Computed values

At the MACE-MPA-0 (machine-learned potential) level, PbAgBr3 in Pm, no. 6 (+2.4% biaxial strain in the (001) plane) shows a volume of 39.4 Å³ per atom.